{"compound": "Cd6SeSTe4", "space_group": "P3, No. 143", "system": "uniaxial strain ε = -1.2% along [1-100]", "method": "DFT (LDA)", "energy relative to the unstrained cell [meV/atom]": 0.678, "uniaxial stress, positive in tension [GPa]": -0.534}
{"compound": "Sn5S4Se", "space_group": "Immm, No. 71", "system": "+2% (001) biaxial strain", "method": "TPSS", "energy relative to the unstrained cell [meV/atom]": 6.144, "mean in-plane stress, positive in tension [GPa]": 1.916}
{"compound": "Cr3Au4Cu6", "space_group": "P6_3/mmc, No. 194", "method": "DFT-PBE", "largest spin moment on one atom [μB]": 3.340}
{"compound": "GaAlN2", "space_group": "P3m1, No. 156", "method": "PET-MAD-S 1.6 (machine-learned potential)", "lowest optical phonon at the zone centre (negative if imaginary) [cm⁻¹]": 120.5}
{"compound": "CsNa2Fe2F7", "space_group": "I4/mmm, No. 139", "method": "DFT-r2SCAN", "net moment [μB/atom]": 0.00}
{"compound": "Ge4SSe2Te", "space_group": "Pm, No. 6", "system": "uniaxial strain ε = -2.25% along [010]", "method": "B3PW91", "calculated smallest direct gap [eV]": 1.747}
{"compound": "alpha-TiNBr", "space_group": "Pmmn, No. 59", "method": "vdW-DF-C09", "lowest optical phonon at the zone centre (negative if imaginary) [cm⁻¹]": 74.03}
{"compound": "hexagonal close-packed Tc", "system": "+2.4% strain along [1-100], no Poisson relaxation", "method": "DFT-PBEsol", "mean distance to the nearest neighbour [Å]": 2.691, "shortest distance from Tc to its first shell of neighbours [Å]": 2.691, "longest distance from Tc to its first shell of neighbours [Å]": 2.771}
{"compound": "LuGa3O6", "space_group": "Cm", "method": "rSCAN", "hole mass (harmonic mean over directions) [m_e]": 1.140}
{"compound": "Y2Sc3N5", "space_group": "R-3m, No. 166", "method": "DFT-PBE", "energy of formation [eV/atom]": -1.79}
{"compound": "GaAlSb2", "space_group": "R3m", "system": "+2.25% shear strain between [1-100] and [11-20]", "method": "DFT-PBEsol", "calculated band gap [eV]": 0.21}
{"compound": "ScBiIn2O6", "space_group": "P-3m1, No. 164", "method": "DFT-PBEsol", "energy of formation [eV/atom]": -1.94}
{"compound": "KLaNbRuO6", "space_group": "F-43m", "method": "vdW-DF-cx", "density of states within about 0.2 eV of the Fermi level [states/eV per atom]": 0.426, "spin polarisation near the Fermi level [%]": -10.47, "largest spin moment on one atom [μB]": 0.216}
{"compound": "InGaAl2N4", "space_group": "P1", "method": "r²SCAN+rVV10", "remark": "doubtful: it includes the strain energy of another functional's geometry", "energy relative to the I-4 order [meV/atom]": 5.909}
{"compound": "orthorhombic Fe3B", "method": "SCAN", "net moment [μB/atom]": 1.77}
{"compound": "RuIrGe", "space_group": "P4/nmm, No. 129", "method": "SevenNet-l3i5 (machine-learned potential)", "remark": "doubtful: it relaxed to a cell whose proportions differ from the given one's by over 8%", "energy of formation [eV/atom]": -0.05}
{"compound": "Al7GaN4P4", "space_group": "Pm, No. 6", "system": "strained +3% in shear between [010] and [001]", "method": "DFT-PBEsol", "energy relative to the unstrained cell [meV/atom]": 2.305, "shear stress [GPa]": 1.644}
{"compound": "GeSiO4", "space_group": "P2_1, No. 4", "method": "DFT-PBE", "remark": "doubtful", "hole mass (harmonic mean over directions) [m_e]": 2.857}
{"compound": "CeB6", "space_group": "Pm-3m, No. 221", "method": "DFT-r2SCAN", "bulk modulus [GPa]": 177, "experimental value": "bulk modulus 168 GPa (CsCl-type)"}
{"compound": "Sr2TiNbO6", "space_group": "P4/mmm, No. 123", "system": "+3% (001) biaxial strain", "method": "DFT-r2SCAN", "strain normal to the (001) plane [%]": -1.477}
{"compound": "Ba4V2O7", "space_group": "P2_1/c, No. 14", "method": "DFT-r2SCAN", "largest spin moment on one atom [μB]": 1.730}
{"compound": "CdBe4Au3", "space_group": "R3, No. 146", "method": "DFT-PBE", "volume [Å³/atom]": 13.5}
{"compound": "HfSnS4", "system": "2D sheet", "method": "DFT-PBEsol", "lattice constant a [Å]": 3.609, "lattice constant b [Å]": 6.337, "mean distance to the nearest neighbour [Å]": 2.537, "height between the outermost atoms [Å]": 2.922}
{"compound": "rutile GeO2", "space_group": "P42/mnm", "method": "DFT-PBEsol", "energy relative to the C2/c structure [meV/atom]": -126.4}
{"compound": "TaNbRu5Co", "space_group": "Immm, No. 71", "system": "uniaxial strain ε = +3% along [100]", "method": "MACE-MPA-0 (machine-learned potential)", "energy relative to the unstrained cell [meV/atom]": 10.09, "uniaxial stress, positive in tension [GPa]": 7.160}
{"compound": "ZrVS4", "space_group": "Pc, No. 7", "system": "in the ferromagnetic phase", "method": "DFT-PBEsol", "volume [Å³/atom]": 17.5}
{"compound": "AlBNP", "space_group": "P-6m2", "method": "PBE+D3(BJ)", "lowest optical phonon at the zone centre (negative if imaginary) [cm⁻¹]": 49.97}
{"compound": "rutile NiF2", "space_group": "P4_2/mnm, No. 136", "system": "+2.4% (001) biaxial strain", "method": "DFT-PBEsol", "net moment [μB/atom]": 0.00}
{"compound": "InAlNSb", "space_group": "R3m, No. 160", "method": "PET-MAD-S 1.6 (machine-learned potential)", "bulk modulus [GPa]": 69}
{"compound": "NbWS2Se2", "system": "2D sheet, isotropic in-plane strain of +4.5%", "method": "DFT-PBEsol", "remark": "doubtful", "work function [eV]": 5.88}
{"compound": "rutile TiO2", "space_group": "P4_2/mnm, No. 136", "system": "under 6 GPa pressure", "method": "DFT-PBEsol", "remark": "doubtful", "mean electron mass [m_e]": 0.80, "experimental value": "TiO2 (anatase, I41/amd) at ambient pressure: electron mass 1 m_e (smallest effective mass, slightly oxygen-deficient)"}
{"compound": "PbGe", "space_group": "F-43m, No. 216", "method": "optB88-vdW", "density of states within about 0.2 eV of the Fermi level [states/eV per atom]": 0.177, "mean Fermi velocity [10⁵ m/s]": 8.144}